DFT results

tetragonal perovskite KNbO3, point defect Cr_Nb, 25% Cr
functional: mBJ
net spin moment of the cell: 1 μB
largest spin moment on one atom: 0.854 μB

CaCdPH (P63mc), neutral Cd vacancy, 32-atom cell
functional: DFT (LDA)
remark: doubtful: the moment doesn't fit the electron count, so bands are partly filled on this k-mesh
net spin moment of the cell: 0.774 μB
largest spin moment on one atom: 0.089 μB

Cs4HClBr2 (P2/m), Te substituting for Cl, 1 in 4
functional: r²SCAN+D4
net spin moment of the cell: 1 μB
largest spin moment on one atom: 0.783 μB

AgNiSO4F (P-1), neutral point defect V_O (site 2 of 4), 32-atom cell
functional: DFT-PBEsol
net spin moment of the cell: 0.000 μB
largest spin moment on one atom: 1.595 μB

tetragonal AgGaS2, point defect Se_Ag, 1 in 8
functional: DFT-r2SCAN
net spin moment of the cell: 0.998 μB
largest spin moment on one atom: 0.413 μB

Mg2CoWO6 (R3), neutral point defect Li_i, 40-atom cell
functional: DFT-PBEsol
net spin moment of the cell: 11 μB
largest spin moment on one atom: 2.352 μB

ilmenite-type ZnGeO3, point defect Co_Ge, 1 in 8
functional: PBEsol+SOC
net spin moment of the cell: 0.983 μB
largest spin moment on one atom: 0.710 μB
largest orbital moment on one atom, in size: 0.012 μB

BaSrSi (Pnma), neutral Sr vacancy, 24-atom cell
functional: r²SCAN+D3(BJ)-ATM
remark: doubtful: the moment doesn't fit the electron count, so bands are partly filled on this k-mesh
net spin moment of the cell: 1.6 μB
largest spin moment on one atom: 0.377 μB

double perovskite Ba2CdWO6, point defect Ga_Cd, 1 in 4
functional: TM
remark: doubtful
net spin moment of the cell: 0.259 μB
largest spin moment on one atom: 0.061 μB

Hf2SnS5Se (P3m1), point defect P_Se, 1 in 4
functional: mBEEF
remark: doubtful: the moment doesn't fit the electron count, so bands are partly filled on this k-mesh
net spin moment of the cell: 0.750 μB
largest spin moment on one atom: 0.158 μB

La3Si2N3O4 (I-4m2), neutral point defect N_i, 60-atom cell
functional: DFT-r2SCAN
net spin moment of the cell: 1 μB
largest spin moment on one atom: 0.217 μB

Ba2P7I (P2_1/m), point defect Se_P (site 5 of 5), 1 in 28
functional: TASK
net spin moment of the cell: 1 μB
largest spin moment on one atom: 0.187 μB

Co3GaN (R-3m), point defect P_N, 1 in 7
functional: DFT-HSE06
remark: doubtful: the cells may be in different spin or electronic states, so their differences needn't come from the stated change
net spin moment of the cell: 22.55 μB
largest spin moment on one atom: 1.483 μB

Fr2NaFeCl6 (Fm-3m), neutral point defect Fe_i, 30-atom cell
functional: DFT-PBEsol
remark: doubtful: the cell isn't fully relaxed
net spin moment of the cell: 17 μB
largest spin moment on one atom: 3.746 μB

SrPbHf2O6 (Amm2), point defect N_O (site 4 of 4), 1 in 18
functional: DFT-r2SCAN
net spin moment of the cell: 1 μB
largest spin moment on one atom: 0.674 μB

Ba4SeTe3 (Pmmm), point defect Sb_Te (site 2 of 2), 1 in 12
functional: optB88-vdW
net spin moment of the cell: 0.999 μB
largest spin moment on one atom: 0.239 μB

InGa7Te2Se6 (P1), neutral Ga vacancy (site 1 of 7), 32-atom cell
functional: rVV10
remark: doubtful
net spin moment of the cell: 0.464 μB
largest spin moment on one atom: 0.036 μB

BaZn2B2O6 (P-1), point defect Ag_Zn, 1 in 6
functional: PBEsol+D3
net spin moment of the cell: 1 μB
largest spin moment on one atom: 0.341 μB

Sr2ZrMnO6 (Fm-3m), point defect N_O, 1 in 24
functional: HLE16
remark: not the ground state; doubtful
net spin moment of the cell: 11 μB
largest spin moment on one atom: 3.375 μB

Zn3GeTe2F6 (C2), point defect Bi_Te, 12.5% Bi
functional: DFT-PBEsol
remark: doubtful: the moment doesn't fit the electron count, so bands are partly filled on this k-mesh
net spin moment of the cell: 0.778 μB
largest spin moment on one atom: 0.193 μB

Mg6CdZnO8 (C2/m), point defect N_O (site 3 of 4), 6.25% N
functional: DFT (LDA)
net spin moment of the cell: 1 μB
largest spin moment on one atom: 0.589 μB

Ta2Fe6B (Fm-3m), neutral Ta-on-Fe antisite, 36-atom cell
functional: GAM
remark: doubtful
net spin moment of the cell: 21.31 μB

scheelite-type BaWO4 (I4_1/a), point defect Mg_W, 25% Mg
functional: TASK
net spin moment of the cell: 4 μB
largest spin moment on one atom: 0.799 μB

CaHf2Ni9 (C2/m), Pt substituting for Ni (site 2 of 3), 1 in 27
functional: DFT-r2SCAN
remark: doubtful: two programs disagree under PBEsol
net spin moment of the cell: 3.863 μB